Computed values

Formula & Space group & Functional & Result \\
\hline
monoclinic Cd(NO$_3$)Br & No. 4 & r²SCAN+rVV10 & average volume per atom 16.0 A^3/atom \\
orthorhombic KLiCoH$_5$ & No. 38 & DFT (r2SCAN) & ρ 2.10 g/cm3; E$_{hull}$ (compound itself excluded from the hull) 66 meV/atom; atomisation energy per atom 2.61 eV atom⁻¹ \\
monoclinic BaTi$_2$O$_5$ & No. 5 & DFT (r2SCAN) & magnetic moment 0.00 Bohr magnetons per atom \\
tetragonal Tc$_2$AlSi$_2$ & No. 139 & DFT (r2SCAN) & ΔE$_f$ -0.62 eV atom⁻¹ \\
orthorhombic BaCuScS$_3$ & No. 63 & DFT (r2SCAN) & magnetic moment 0.00 Bohr magnetons per atom \\
hexagonal KMgP & No. 194 & hybrid DFT (HSE06) & average volume per atom 27.5 A^3/atom \\
hexagonal YGaO$_3$ & No. 194 & DFT (r2SCAN) & CBM effective mass 0.38 m_0 \\
rhombohedral Li$_5$H & No. 166 & anisotropic Eliashberg theory in PBEsol & anisotropic Eliashberg T$_c$ 4.0 K \\
tetragonal Mo$_2$ReTc & No. 131 & DFT (r2SCAN) & ρ 13.00 g/cm3; E$_{hull}$ (compound itself excluded from the hull) 46 meV/atom; atomisation energy per atom 6.23 eV atom⁻¹; total density of states (TDOS) at E$_F$ 0.94 per eV per atom \\
monoclinic (NOF$_2$)(BF$_4$) & No. 8 & optB86b-vdW & ΔE$_f$ -1.59 eV atom⁻¹ \\
cubic TmHg$_2$Zn & No. 225 & a learned potential, quasi-harmonic to first order, on a structure that the potential relaxed and DFT didn't & average linear thermal expansion coefficient at 300 K (machine-learning potential) 22.7 ppm/K; Grüneisen γ (300 K, ML potential) 2.72; (∂P/∂T)_V at 300 K from a machine-learned interatomic potential 5.42 MPa/K; linear thermal expansion coefficient along the a axis at 300 K from a machine-learning potential 22.7 ppm/K; coefficient of thermal expansion in the b direction at 300 K calculated with a machine learning interatomic potential 22.7 ppm/K; α$_c$ (300 K, MLIP) 22.7 ppm/K \\
chalcopyrite CuGaSe$_2$ & - & r²SCAN with spin-orbit coupling & CBM spin splitting (r2SCAN) 0.000 meV; r2SCAN Rashba coefficient α$_R$ at the CBM 0.10 eV Å; r²SCAN single-axis weight of the spin polarisation at the bottom of the conduction band 50 %; overall uniaxial spin fraction at the conduction band minimum in r²SCAN 50 %; valence-band-edge valley splitting calculated with r²SCAN 0.000 meV \\
orthorhombic YbYSn$_4$ & No. 38 & DFT (r2SCAN) & average volume per atom 26.3 A^3/atom \\
orthorhombic Cs$_2$SnO$_3$ & No. 63 & DFT (r2SCAN) & ion-clamped dielectric constant 3.34; lowest optical phonon frequency at Γ 50 1/cm; wavenumber of the highest vibrational mode at the Brillouin zone center with TO–LO splitting 673 1/cm \\
orthorhombic K$_2$Na$_4$Te$_5$ & No. 71 & DFT (r2SCAN) & ΔE$_f$ -0.93 eV atom⁻¹ \\
orthorhombic CaPdAl & No. 57 & DFT (r2SCAN) & width of the hyperbolic energy window 0.00 eV; chroma C* 3; L* value 81; colour coordinate a* -1; CIELAB yellow-blue coordinate b* 2; lowest plasma energy E$_p$ over electric-field directions 2.41 eV \\